DFT results

Q: What does r²SCAN give for Li2Ni19Si6O32 in C2/m?
A: The density ρ is 5.58 g/cm3, the energy relative to competing phases is 15 meV per atom and the E_coh per atom is 5.35 eV per atom.

Q: What does r²SCAN give for Be2GeO4 in I-4?
A: The density ρ is 4.02 g/cm3, the energy relative to competing phases is 87 meV per atom and the E_coh per atom is 5.64 eV per atom.
Experimentally, Be2GeO4 (R-3) has a density of 3.868 g/cm³.

Q: What does r2SCAN+rVV10 give for Ca4SnO5 in I4?
A: The density ρ is 4.21 g/cm3, the energy relative to competing phases is 121 meV per atom and the E_coh per atom is 5.49 eV per atom.

Q: What does r2SCAN+rVV10 give for BeSiSe3 in Cc?
A: The density ρ is 4.25 g/cm3, the energy relative to competing phases is 82 meV per atom and the E_coh per atom is 3.96 eV per atom.

Task: estimate the r2SCAN+rVV10 result for silver dicyanamide in P21/m.
Answer: density ρ 3.60 g/cm3, energy relative to competing phases 412 meV per atom and E_coh per atom 5.11 eV per atom

Q: What does r2SCAN+rVV10 give for MgGa2S4 in Fd-3m?
A: The density ρ is 3.58 g/cm3, the energy relative to competing phases is 116 meV per atom and the E_coh per atom is 3.86 eV per atom.

Q: What does r²SCAN give for Y6N5 in C2/m?
A: The density ρ is 5.61 g/cm3, the energy relative to competing phases is 10 meV per atom, the E_coh per atom is 6.20 eV per atom and the density of states at the Fermi level is 0.19 per eV per atom.

Q: What does r2SCAN+rVV10 give for 2H-molybdenum ditelluride in P63/mmc?
A: The density ρ is 7.39 g/cm3, the energy relative to competing phases is 13 meV per atom and the E_coh per atom is 3.96 eV per atom.
Experimentally, it has a density of 7.7 g/cm³ and a cohesive energy of 4.05 eV per atom (heats of formation).